DFT results

The band of the umbrella of CH3 bonded to Si (mixed with the Si-C stretch of CH3 bonded to Si; 8 modes per cell) on α-cristobalite SiO2(101) with 4.9 Si-CH3 per nm² (cell area 1.6 nm²) was studied in r2SCAN+rVV10 (remark: not checked against measurements), where its absolute IR intensity A per cell (E-field perpendicular to the surface) equals 170 km/mol.

Within r2SCAN+rVV10, the band of the Si-H stretch of SiH bonded to three Si (12 modes per cell) on hydrogen-terminated silicon (110) with one hydrogen atom on every surface atom (cell area 1.3 nm²) (remark: not checked against measurements; this method's intensities are noisy on Si and Ge, and weak ones by twofold or more) is found to have an absolute IR intensity A per cell (E-field perpendicular to the surface) of 110 km/mol.

The band of the antisymmetric C-H stretch of CH3 bonded to O (one mode per cell) at the reacting site after the step O-H* + Hf(MeCp)2Me(OMe) → O-Hf(MeCp)2(OMe)* + CH4 on hydroxyl-terminated α-Al2O3(0001) (15.3 μ-OH/nm²) (cell area 1.4 nm²) was studied in GGA-PBEsol (remark: not checked against measurements; the product may have lower forms), where its absolute IR intensity A per cell (E-field perpendicular to the surface) equals 7.1 km/mol.

The band of the rock of CH3 bonded to N (mixed with the rock of CH3 bonded to C; the 3rd highest in wavenumber of 3 such; 3 modes per cell) at the reacting site after the step Hf(NEtMe)4 → Hf(NEtMe)3* + NEtMe* on pristine β-Si3N4(0001) (cell area 1.5 nm²) was studied in GGA-PBEsol (remark: not checked against measurements; the product may have lower forms; rough, from few k-points), where its sum of the two in-plane components of the infrared intensity per cell equals 8.4 km/mol.

The band of the antisymmetric N-C stretch of CH3 bonded to N (mixed with the rock of CH3 bonded to N; skeletal bend at Si bonded to two C, N and O; one mode per cell) at the reacting site after the step O-H* + SiMe2(NMe2)2 → O-SiMe2(NMe2)* + HNMe2 on hydroxylated monoclinic HfO2(-111), with 2.3 terminal OH and 2.3 bridging OH per nm² (1.3 nm² cell) was studied in rev-vdW-DF2 (remark: not checked against measurements; the product may have lower forms), where its absolute IR intensity A per cell (E-field perpendicular to the surface) equals 0.3 km/mol.

The band of the Al-N stretch of NH3 bonded to Al (mixed with the motion of the slab's own bonds; wag of NH2 bonded to Al; 4 modes per cell) on AlN(0001) with 0.75 ML NH2 and 0.25 ML NH3 on the top-layer Al atoms (cell area 1.0 nm²) was studied in r2SCAN+rVV10 (remark: not checked against measurements; the slab has an unscreened polarization field), where its absolute IR intensity A per cell (E-field perpendicular to the surface) equals 4.0 km/mol.